Calculated properties

According to PBE hop and exchange barriers with kinetic Monte Carlo, Cu deposited on strained Pd(100) (ε = −2%) at 470 K with a flux of 0.65 ML/s has an atoms swapped into the seed of 0.4 %.
According to PBE hop and exchange barriers with kinetic Monte Carlo, silver deposited at 100 monolayers per second on the (100) face of silver at 345 K has an atoms swapped into the seed of 0.0 %.
According to PBE hop and exchange barriers with kinetic Monte Carlo, palladium deposited at 0.01 monolayers per second on the (100) face of palladium at 445 K has an atoms swapped into the seed of 0.0 %.
At the PBE hop and exchange barriers with kinetic Monte Carlo level, Pd/Rh(100) (T = 418 K, F = 0.02 ML/s) shows an atoms swapped into the seed of 0.0 %.
At the PBE hop and exchange barriers with kinetic Monte Carlo level, Rh on Rh(100), at 520 K and 0.05 ML/s shows an atoms swapped into the seed of 0.0 %.
According to PBE hop and exchange barriers with kinetic Monte Carlo, Au/Pd(100) (T = 273 K, F = 0.001 ML/s) has an atoms swapped into the seed of 0.0 %.